Calculated properties

| compound | functional | remark | electron barrier [eV] | hole barrier [eV] |
|---|---|---|---|---|
| InGaP2/a-Ca0.7Nb0.3O1.45 interface | r2SCAN with hybrid band edges | a learned potential made the glass; this method failed its lab check | 1.477 | 2.686 |